DFT results

Crystal  Symmetry  System  Theory  Remark  Net spin moment of the cell [μB]  Largest spin moment on one atom [μB]
monoclinic InAl3P2As2  Pm  substitutional Sn on the P site (next to 3 Al and 1 In), biaxial strain: +2.4%, strain plane: (001) ({0001} in the hexagonal basis), doping level: 1 in 8  DFT (LDA)  doubtful  0.000  0.000
tetragonal K2TaNbO6  P4/mmm  neutral O interstitial, 30 atoms per supercell  DFT (r2SCAN)  -  2  1.345
wurtzite BP  P63mc  neutral P vacancy, 48-atom cell  DFT (PBEsol)  -  0.999  0.249
chromium silicon tritelluride  -  neutral antisite Si on the Cr sublattice in a sheet, 30 atoms per supercell  DFT (PBE)  doubtful: the moment doesn't fit the electron count, so bands are partly filled on this k-mesh  14.49  3.168